| crystal | system | theory | remark | average cation Bader charge in cation layer 1 (counted from the surface with the higher vacuum level) [e] | average cation Bader charge in cation layer 2 (counted from the surface with the higher vacuum level) [e] | average cation Bader charge in cation layer 3 (counted from the surface with the higher vacuum level) [e] | average cation Bader charge in cation layer 4 (counted from the surface with the higher vacuum level) [e] | average cation Bader charge in cation layer 5 (counted from the surface with the higher vacuum level) [e] | average cation Bader charge in cation layer 6 (counted from the surface with the higher vacuum level) [e] |
|---|---|---|---|---|---|---|---|---|---|
| isolated slab with 8 metal-atom layers built from bulk P21/c Hf0.5Zr0.5O2 in the (110) orientation | alternating planes of hafnium and zirconium, oxygen atoms added as peroxide, 1 on each face per 38 Å² cell | r2SCAN+rVV10 | not checked against measurements | 2.61 | 2.65 | 2.66 | 2.66 | 2.66 | 2.66 |